DFT results

[r2SCAN] monoclinic ZrO2 (P21/c), Se dopant on an O site, on the O site with 3 Zr neighbours at a mean 2.09 Å, net spin 0 μB at charge +4 and 1 μB at charge +3, in a metastable form at charge +4 (remark: it has rearranged away from the named sites; one charge is never the lowest (negative U)): configuration-coordinate difference ΔQ between the q = +4 and q = +3 equilibrium geometries = 4.64 amu^½ Å, largest atom displacement on changing charge state, +4/+3 = 0.49 Å
[r2SCAN ΔSCF on r2SCAN+rVV10 geometries] clean (10-10) surface of AlN, Si atom (in Cl3Si; bonded to 3 Cl, and to Al of the surface) of the adsorbed product of the step Si2Cl6 → SiCl3* + SiCl3* (SiCl3 = trichlorosilyl), coverage 1.08 per nm² (remark: not checked against measurements; the product may have lower forms): BE(Si 2p3/2) − BE(Si 2p3/2, Si bonded to 3 Cl and Si in Si2Cl6 gas) = -1.97 eV, initial-state contribution to the Si 2p3/2 core-level shift relative to Si bonded to 3 Cl and Si in gas-phase Si2Cl6 = -0.73 eV, final-state contribution to the Si 2p3/2 core-level shift relative to Si bonded to 3 Cl and Si in gas-phase Si2Cl6 = -1.24 eV
[PBE0-D3(BJ)/SMD//B3LYP-D4] Si–N bond cleavage in Si(NH2)3-N(CH3)SiH3 (a cluster model of SiCN) by H3PO4 in aqueous solution, 3 further explicit waters, etchant at 1 mol/L, associative path (remark: this method missed its lab check; probably overstates the barrier, as another protonated group would leave first; ωB97M-V's Si-N barriers are far below those from measured etch rates): free energy of activation ΔG_act (25 °C, max. rise from reactants or any prior minimum, even off-path) = 50.7 kJ mol⁻¹, log10 of the reaction rate per bond in 1/s from the Eyring equation at 25 °C with 1 M etchant = 3.9
[HSE06 ΔSCF on r2SCAN+rVV10 geometries] α-cristobalite SiO2 (101) with silanol number α_OH = 4.9 nm⁻² (single silanols), O atom (in C10H26MoN3O; bonded to H and Mo; accepting 2 H bonds from O, donating an H bond to O) of the adsorbed product of the step O-Mo(NtBu)2(NMe2)* + H2O → O-Mo(NtBu)(NHtBu)(NMe2)(OH)* (earlier: Mo(NtBu)2(NMe2)2 binds at O-H and loses NMe2 as HNMe2), coverage 0.61 per nm² (remark: its lab check passed, but had no case like this; the product may have lower forms): O 1s binding energy (referenced to the vacuum level of the adsorbate-free surface, calibrated to one measured line) = 536.43 eV, O 1s binding energy shift relative to the substrate peak = -1.53 eV
[r2SCAN+rVV10//rev-vdW-DF2] the reaction CH2CHCC* + O* → CHCHCC* + OH* on Rh(100) (remark: the same calculation in rev-vdW-DF2 missed its lab check): activation energy E_a (reference: reactants adsorbed separately) = 1.51 eV
[HSE06] monoclinic HfO2 (P21/c), La–S defect pair (La_Hf–S_O), charge 0, spin 1/2, on the O site with 3 Hf at a mean 2.08 Å, about C1 symmetry, nucleus: S with 2 O at 2.32 to 2.55 Å, 3 Hf at 2.45 to 2.74 Å and 1 La at 2.94 Å, part of the defect and with the most spin (remark: this charge is never the stable one): ³³S NQCC = -30.5 MHz, nuclear quadrupole coupling asymmetry η = 0.11, net unpaired spin inside the atomic Voronoi polyhedron = 0.549 electrons, l = 0 projected spin population in the atom's PAW sphere = 0.015 electrons, integrated p spin density inside the atomic PAW sphere = 0.358 electrons, integrated d spin density inside the atomic PAW sphere = 0.005 electrons
[r2SCAN+rVV10] amorphous SnO2, one Kr atom, at one cell's bottleneck, in a ring of 5 Sn and 5 O atoms, centred 1.56 Å from the nearest atom of the undisturbed glass, closest contact Kr to O 2.45 Å (remark: not checked against measurements; a learned potential made the glass; bonds of the glass change; a lower path may be missing): permeation activation energy E_P (maximum along the most favorable pathway through the glass, measured from the free gas) = 5.97 eV, diffusion energy barrier ΔE_diff (top of the easiest pathway through the glass, with the lowest-energy site as zero) = 3.55 eV, zero-point energy correction to the permeation barrier = 0.03 eV
[HSE06 on r2SCAN+rVV10 geometries] Si-doped t-Hf0.25Zr0.75O2 (P42/nmc, 6.25% Si on cation sites), stress-free, one quasi-random Zr23Hf7Si2O64 cell (remark: not checked against measurements; a more distorted form of the stress-free polar phase is lower): HOMO offset relative to the polar orthorhombic Pca2_1 phase, with levels aligned at the anions = -0.09 eV, CBM relative to the polar Pca21 phase's CBM, anion-aligned = 0.14 eV
[RPBE//rev-vdW-DF2] HCOOH on the (10-15) face of ruthenium precovered by N,N′-dimethylacetamidinate at 2.4 per nm², 1.69 nm² cell, Me-amd: N,N'-dimethylacetamidinate (remark: the same calculation in rev-vdW-DF2 missed its lab check on clean surfaces): ΔE_ads (negative for stable adsorption) = 0.13 eV
[HSE06] α-Al2O3, Na dopant on an Al site, charge 0, spin 1, about C1 symmetry, nucleus: Al with 6 O at 1.83 to 2.00 Å, 1.86 Å from the atom with the most spin, mean of 2 alike (remark: the isotropic part lacks core polarization): smallest-magnitude principal value of the ²⁷Al hyperfine tensor = -7.33 MHz, principal ²⁷Al hyperfine coupling of second-largest magnitude = -8.67 MHz, largest-magnitude principal component of A(²⁷Al) = -9.00 MHz
[LAK with a full core hole on r2SCAN geometries] a-In–Ga–Zn–O with cation ratio In:Ga:Zn = 3:2:1, O atom (neighbours Ga at 1.86 Å (which has 4 O), Zn at 1.99 Å (4 O), In at 2.04 Å (4 O)), defect-free, quenched sample 5, 1 eV broadening, energy scale calibrated to ZnO's measured peak (remark: such values missed their lab check; a learned potential made the glass): photon energy at which the O K-edge absorption cross section first reaches 0.25 Mb = 531.07 eV, absorption-weighted mean photon energy ⟨E⟩ at the O K edge from 528 to 548 eV = 538.68 eV, E_peak (O K-edge XAS, peak 1 of 4) = 534.7 eV, energy position of oxygen K-edge XANES peak 2 of 4 = 537.9 eV, energy position of peak 3 of 4 in the O K-edge absorption spectrum = 544.2 eV, location of the 4th of 4 maxima in the O K-edge absorption cross-section = 546.6 eV
[r2SCAN] Zr (P63/mmc), vacancy-mediated Na diffusion, on Zr's site, paired with a vacancy of Zr: Na magnetic moment at the saddle point = 0 μB, defect relaxation volume in the saddle-point configuration = -11.3 Å^3, closest Na-Zr contact in the saddle-point configuration = 3.05 Å